With PBEsol, we obtain for the (010) facet of potassium manganese trichloride (KMnCl3) in P2_1/m (7.8 Å thick film) (remark: not the ground state) an electron affinity of 3.45 eV.
With GAM, we obtain for an isolated sheet of zinc tetracyanidoborate (ZnB2C8N8) an electron affinity of 4.33 eV.
Calculations on an isolated sheet of ZrPt2Se5Te in Cm (3 monolayers) with HSEsol (remark: doubtful) yield an electron affinity of 4.40 eV.
With LDA, we obtain for the (010) facet of dicesium selenide (Cs2Se) in Fdd2 (9.6 Å thick film) an electron affinity of 1.31 eV.
Calculations on In4NP3(11-20) surface in P3m1 (10.0 Å thick film) with HSE06 yield an electron affinity of 4.32 eV.
Calculations on Ag2AuGaF6(010) surface in C2/m (12.8 Å thick film) with PBEsol yield an electron affinity of 5.10 eV.
With PBEsol, we obtain for PdAgO2(100) surface in C2/m (11.5 Å thick film) an electron affinity of 4.18 eV.
With HLE16, we obtain for KNaNbOF5(100) surface in P4/nmm (11.9 Å thick film) an electron affinity of 6.10 eV.
Calculations on Al3PAs2(100) surface in C2 (5.9 Å thick film) with PBEsol yield an electron affinity of 5.18 eV.
With HSE06, we obtain for TiRhAs(110) surface in F-43m (4.1 Å thick film) an electron affinity of 3.48 eV.
With r2SCAN, we obtain for LaTaN2O(010) surface in P2_1/m (7.8 Å thick film) an electron affinity of 1.63 eV.
Calculations on Ra2TlTaO6(110) surface in Fm-3m (9.0 Å thick film) with HSE06 yield an electron affinity of 4.58 eV.
With mBEEF, we obtain for ordered AlP0.6As0.4(010) surface in Cm (5.9 Å thick film) an electron affinity of 5.17 eV.
Calculations on the (110) surface of AgInHfS3 in Cmcm (7.0 Å film) with r2SCAN yield an electron affinity of 4.06 eV.
Calculations on the (010) surface of CaBi2O4 in Fdd2 (8.9 Å film) with r2SCAN yield an electron affinity of 2.41 eV.
Calculations on scheelite-type caesium pertechnetate(100) surface (9.0 Å thick film) with r2SCAN yield an electron affinity of 4.18 eV.
Calculations on Ga2AlSb3(100) surface in Cmc2_1 (19.4 Å thick film) with r2SCAN+D3(BJ)-ATM yield an electron affinity of 3.77 eV.
With r2SCAN, we obtain for a sheet of Na2PdCl6 an electron affinity of 6.10 eV.
With HISS+SOC, we obtain for ordered In0.2Ga0.8As0.2Sb0.8(100) surface in Imm2 (4.3 Å thick film) an electron affinity of 3.67 eV.
Calculations on an isolated sheet of ordered GeS0.25Se0.5Te0.25 in Pm (3 monolayers) with r2SCAN+rVV10+SOC (remark: doubtful) yield an electron affinity of 3.58 eV.
Calculations on the (100) surface of In2AlPAs2 in I-4m2 (8.3 Å film) with HSE06 yield an electron affinity of 3.74 eV.
Calculations on the (100) surface of K2PdS2 in Immm (10.8 Å film) with PBEsol yield an electron affinity of 2.71 eV.
With WC, we obtain for ordered In0.5Al0.5As0.5Sb0.5(11-20) surface in P3m1 (4.3 Å thick film) an electron affinity of 3.55 eV.
Calculations on a sheet of Ge2S3Se with HSE12 yield an electron affinity of 5.48 eV.
With HSE12, we obtain for a sheet of ZrTiSe2Te2 an electron affinity of 4.95 eV.
With HISS, we obtain for BaMgBiH(100) surface in P4/nmm (4.7 Å thick film) an electron affinity of 1.75 eV.
With HSE06, we obtain for Na2HgSnSe4(100) surface in I-4 (16.8 Å thick film) an electron affinity of 4.08 eV.
Calculations on ordered PbS0.25Se0.75(010) surface in C2/m (6.4 Å thick film) with HISS yield an electron affinity of 4.27 eV.
With optB86b-vdW, we obtain for Y2CN2O2(11-20) surface in P-3m1 (9.2 Å thick film) an electron affinity of 1.99 eV.
With TASK, we obtain for the (110) facet of cesium hexachloroosmate(IV) (Cs2OsCl6) in Fm-3m (10.8 Å thick film) an electron affinity of 5.06 eV.
Calculations on InGa2BAs4(11-20) surface in R3m (3.9 Å thick film) with r2SCAN yield an electron affinity of 3.65 eV.
With HSE06, we obtain for PtNiF2(11-20) surface in R-3m (7.0 Å thick film) (remark: doubtful) an electron affinity of 4.14 eV.